Computed values

zinc blende TlSb was studied in r²SCAN+rVV10, where its bulk modulus equals 38 GPa.
In the lab, C (cubic, Fd-3m) shows a bulk modulus of 442 GPa (298 K). rhombohedral graphite (C) [R-3m] (no spin) was studied in r²SCAN+rVV10, where its bulk modulus equals 164 GPa.
Within r²SCAN+U, NiRuTaO6 [Cmmm, #65] is found to have a bulk modulus of 208 GPa.
Y2PtAl [Amm2, #38] was studied in r2SCAN meta-GGA, where its bulk modulus equals 79 GPa.
Ba2Ru3O9 [I23, #197] was studied in r2SCAN meta-GGA, where its bulk modulus equals 93 GPa.
Within r2SCAN meta-GGA, Sc4TcRuCdAl [P4/mmm, #123] is found to have a bulk modulus of 105 GPa.
Within r²SCAN+U+rVV10, Tl2TiO5 [Pnma, #62] is found to have a bulk modulus of 131 GPa.
CaCrMoO4 [Pmmn, #59] was studied in r²SCAN+U, where its bulk modulus equals 125 GPa.
Within r2SCAN meta-GGA, TaOsIr [Imm2] is found to have a bulk modulus of 320 GPa.
Li6Ni3Fe5CrO15 [P-1, #2] was studied in r²SCAN+U, where its bulk modulus equals 150 GPa.
Within r²SCAN+rVV10, Mg2P2O7 [P42/ncm, #138] is found to have a bulk modulus of 44 GPa.
TaPt2 [I4/mmm, #139] was studied in r2SCAN meta-GGA, where its bulk modulus equals 271 GPa.